{"compound": "GaBi", "space_group": "P4/nmm", "method": "LDA", "density of states within about 0.4 eV of the Fermi energy [states/eV per atom]": 0.364}
{"compound": "NbWS₂Se₂", "space_group": "P6̄m2", "system": "neutral V_Nb, supercell size: 24 atoms", "method": "PBE+D3(BJ)", "remark": "doubtful", "density of states within about 0.4 eV of the Fermi energy [states/eV per atom]": 0.233}
{"compound": "Ti9WGe6", "space_group": "Amm2", "system": "neutral Ti vacancy (site 1 of 4), 32-atom cell", "method": "r2SCAN", "density of states within about 0.4 eV of the Fermi energy [states/eV per atom]": 0.695}
{"compound": "TaWN₂", "space_group": "Pmm2", "system": "O_N (next to 6 Ta), 1 of 12 replaced", "method": "r2SCAN", "density of states within about 0.4 eV of the Fermi energy [states/eV per atom]": 0.415}
{"compound": "TiTaAl₄", "space_group": "Amm2", "system": "neutral V_Al (site 2 of 4), supercell size: 36 atoms", "method": "rSCAN", "density of states within about 0.4 eV of the Fermi energy [states/eV per atom]": 0.410}
{"compound": "Ca₂Ir₃O₈", "space_group": "R3̄m", "method": "PBE", "remark": "doubtful: the average over energy may be far from the value at the Fermi level itself, and can even change the other way", "density of states within about 0.4 eV of the Fermi energy [states/eV per atom]": 0.489}
{"compound": "Ba₂RuTaO₆", "space_group": "Fm3̄m", "system": "Mo_Ta, 1 of 4 replaced", "method": "PBEsol", "density of states within about 0.4 eV of the Fermi energy [states/eV per atom]": 0.283, "degree of spin polarisation around EF [%]": -45.67, "net spin magnetization integrated over the cell [μB]": 2.886, "highest spin moment of any atom [μB]": 0.697}
{"compound": "NbWTe₄", "space_group": "P6̄m2", "system": "neutral Cuᵢ, supercell size: 24 atoms", "method": "LDA", "remark": "doubtful", "density of states within about 0.4 eV of the Fermi energy [states/eV per atom]": 0.375}
{"compound": "Ti₂TaAl₅", "space_group": "P4/mmm", "method": "PBE", "density of states within about 0.4 eV of the Fermi energy [states/eV per atom]": 0.505}
{"compound": "delta′-NbN", "method": "PBEsol", "density of states within about 0.4 eV of the Fermi energy [states/eV per atom]": 0.215}
{"compound": "Ti₃Co₄Al₅", "space_group": "Pm", "method": "optB88-vdW", "density of states within about 0.4 eV of the Fermi energy [states/eV per atom]": 0.756}
{"compound": "NbReSi", "space_group": "P31m", "method": "LAK", "density of states within about 0.4 eV of the Fermi energy [states/eV per atom]": 0.526}
{"compound": "CoWP", "space_group": "Pnma", "method": "PBEsol", "density of states within about 0.4 eV of the Fermi energy [states/eV per atom]": 0.644}
{"compound": "Ge₂SbGaTe₅", "space_group": "P3m1", "system": "In_Ge (site 1 of 2), 12.5% In substitution", "method": "rev-vdW-DF2", "density of states within about 0.4 eV of the Fermi energy [states/eV per atom]": 0.322}
{"compound": "Al₄Hf₂C₅", "space_group": "R3̄m", "system": "In_Al (site 1 of 2), 8.33% In substitution", "method": "BLYP", "density of states within about 0.4 eV of the Fermi energy [states/eV per atom]": 0.141}
{"compound": "A15 Nb₃Ge", "space_group": "Pm3̄n", "system": "Ga_Ge, 25% Ga substitution", "method": "optB88-vdW", "density of states within about 0.4 eV of the Fermi energy [states/eV per atom]": 1.147}